DFT results

Crystal  Symmetry  Functional  Density of states within about 0.4 eV of the Fermi level [states/eV per atom]
monoclinic AuCd5  P2_1/m, monoclinic  DFT-PBEsol  0.293